* LuCd<sub>2</sub>SbO<sub>6</sub> (R3): hybrid DFT (HSE06) computed band gap 3.4 eV
* Ca<sub>5</sub>Cu<sub>2</sub> (C2/c): DFT (r2SCAN) (remark: metallic, and in good metals electrons carry most of the heat) bulk over shear modulus 2.41, longitudinal sound speed 4.07 km/s, transverse sound speed 2.11 km/s, mean sound speed 2.36 km/s, Debye temperature 223 K, minimum lattice thermal conductivity 0.47 W/(m K)
* MnNi<sub>6</sub>Ir (P4/mmm), Ir-193 Mossbauer data: DFT (r2SCAN) isomer shift against Ir metal (Ir) 1.01 mm/s
* Nb<sub>2</sub>Ni<sub>3</sub>Pt<sub>3</sub> (R32): DFT (r2SCAN) field gradient Vzz (Nb) 3.22 ×10²¹ V/m², field gradient's asymmetry (Nb) 0.02, quadrupole coupling size (Nb) 24.9 MHz, highest NQR line (Nb) 4.15 MHz, field gradient Vzz (Ni) -4.44 ×10²¹ V/m², field gradient's asymmetry (Ni) 0.70
* CuInSb<sub>2</sub>Se<sub>5</sub> (Cmc2<sub>1</sub>): r²SCAN+rVV10 field gradient Vzz (Cu) -1.89 ×10²¹ V/m², field gradient's asymmetry (Cu) 0.06, quadrupole coupling size (Cu) 10.1 MHz, highest NQR line (Cu) 5.03 MHz, field gradient Vzz (In) 9.88 ×10²¹ V/m², field gradient's asymmetry (In) 0.39
* RbPuO(AsO4) (C2/c): hybrid DFT (HSE06) computed least direct gap 2.74 eV
* Y<sub>2</sub>CoRhO<sub>6</sub> (P2<sub>1</sub>/c): r²SCAN+U electron mass (along a) 1.2 m_e, electron mass (along b) 1.2 m_e
* AcFeTcO<sub>6</sub> (P312): r²SCAN+U energy of formation -2.3 eV per atom
* CaGdCuSe<sub>2</sub>S (Cmcm): DFT (r2SCAN) distance to the next valence band of its spin 0.00 eV
* Y<sub>4</sub>Pt<sub>5</sub>Cu (C2/m): DFT (r2SCAN) interband ε2 (3 eV) 14, interband ε2 (5 eV) 7.1
* titanite-type CaSi<sub>2</sub>O<sub>5</sub> (C2/c): r²SCAN + spin-orbit coupling valence spin splitting 0.00 meV, valence spin splitting coefficient α 0.00 eV Å, conduction spin splitting 0.00 meV, conduction spin splitting coefficient α 0.00 eV Å
* La<sub>2</sub>Rh<sub>5</sub>GaB<sub>2</sub> (P4/mbm): DFT (r2SCAN) quadrupole coupling size (Ga) 26.1 MHz, highest NQR line (Ga) 13.0 MHz, field gradient Vzz (B) -0.38 ×10²¹ V/m², field gradient's asymmetry (B) 0.78, quadrupole coupling size (B) 0.373 MHz, highest NQR line (B) 0.205 MHz
* Cr2Ru3Ir3 (Pm): DFT (r2SCAN) energy of formation -0.1 eV per atom
* Li<sub>2</sub>Mn<sub>3</sub>CrO<sub>8</sub> (C2/m): r²SCAN+U electron density of states mass 0.58 m_e, effective density of conduction states at 300 K 1.1e+19 per cm³, distance to the next conduction band of its spin 0.34 eV, distance to the conduction bottom of the other spin 0.75 eV, hole mass 2.3 m_e, hole density of states mass 2.2 m_e
* Ce<sub>3</sub>Rh<sub>4</sub>Si<sub>4</sub> (Immm): DFT (r2SCAN) resistivity times mean free path along worst axis 51.7 ×10⁻¹⁶ Ω m², spin polarisation of current -47 %
* RbBa<sub>2</sub>NpS<sub>5</sub> (Immm): r²SCAN+rVV10 distance to the next valence band of its spin 0.28 eV
* La2Pt6AlSi (Pmmn): DFT (r2SCAN) quadrupole coupling size (Al) 9.00 MHz, highest NQR line (Al) 2.70 MHz, field gradient Vzz (Si) -1.45 ×10²¹ V/m², field gradient's asymmetry (Si) 0.79
* Sr<sub>3</sub>In<sub>8</sub>Al<sub>3</sub> (Immm): DFT (r2SCAN) volume 26 Å³ per atom
* Ga4SnSb2Se (I-42m): r²SCAN+rVV10 shifted to the HSE06 gap computed onset above band gap 0.16 eV, onset of direct absorption at 10 per μm 1.85 eV, direct absorption at 589 nm 39 per μm, efficiency of an ideal solar cell 0.5 μm thick by direct absorption 19.7 %
* GdPtAl (Pnma): DFT (r2SCAN) electrons per atom (filled shells, Al 3p) 2.2, band centre from the Fermi level (filled shells, Al 3p) -3.07 eV
* CaMgPt<sub>2</sub> (Pmmm): DFT (r2SCAN) states at Fermi level with spin-orbit coupling 0.26 per eV per atom, cohesive energy with spin-orbit coupling 4.33 eV/atom
* La3Y (I4/mmm): DFT (r2SCAN) energy of formation 0.0 eV per atom
* V<sub>3</sub>Mo<sub>2</sub>Ru (Cmmm): DFT (r2SCAN) (remark: metallic, and in good metals electrons carry most of the heat) bulk over shear modulus 2.43, longitudinal sound speed 6.63 km/s, transverse sound speed 3.42 km/s, mean sound speed 3.83 km/s, Debye temperature 473 K, minimum lattice thermal conductivity 1.3 W/(m K)
* Ca<sub>4</sub>InGe<sub>3</sub> (Pmm2): DFT (r2SCAN) plasma frequency 2.51 eV, rms Fermi velocity 5.64 ×10⁵ m/s, resistivity times mean free path 46.1 ×10⁻¹⁶ Ω m², lowest plasma frequency 0.71 eV, highest plasma frequency 3.59 eV, resistivity times mean free path along best axis 23.0 ×10⁻¹⁶ Ω m²
* CaBi<sub>2</sub>O(PO<sub>4</sub>)<sub>2</sub> (Pnma): hybrid DFT (HSE06) computed band gap 3.9 eV
* PdAlF<sub>6</sub> (P-1): DFT (r2SCAN) net moment 0.0 μB per atom
* Sc2AuAl (P4/mmm): DFT (r2SCAN) plasma frequency 4.21 eV, rms Fermi velocity 5.15 ×10⁵ m/s, resistivity times mean free path 14.8 ×10⁻¹⁶ Ω m², lowest plasma frequency 3.95 eV, highest plasma frequency 4.68 eV, resistivity times mean free path along best axis 11.1 ×10⁻¹⁶ Ω m²
* BaSr<sub>2</sub>MnS<sub>4</sub> (Cmcm): r²SCAN+rVV10 electrons per atom (filled shells, Ba 5p) 6.0, band centre from the valence band top (filled shells, Ba 5p) -12.50 eV, electrons per atom (filled shells, Mn 3d) 5.4, band centre from the valence band top (filled shells, Mn 3d) -2.36 eV, electrons per atom (filled shells, S 3p) 5.4, band centre from the valence band top (filled shells, S 3p) -1.77 eV
* La3ScSe4 (Cmmm): r²SCAN+rVV10 band centre from the Fermi level (filled shells, Se 4p) -4.58 eV
* Zn<sub>2</sub>HfO<sub>4</sub> (C2/m): DFT (r2SCAN) bulk modulus 111 GPa
* Y<sub>2</sub>Ag<sub>6</sub>Al (P-3m1): DFT (r2SCAN) states at the Fermi level 0.42 per eV per atom
* Co<sub>4</sub>PdAl<sub>5</sub> (P4/mmm): DFT (r2SCAN) electrons per atom (filled shells, Co 3d) 8.1, band centre from the Fermi level (filled shells, Co 3d) -2.02 eV, electrons per atom (filled shells, Pd 4d) 9.3, band centre from the Fermi level (filled shells, Pd 4d) -4.35 eV, electrons per atom (filled shells, Al 3p) 2.3, band centre from the Fermi level (filled shells, Al 3p) -4.41 eV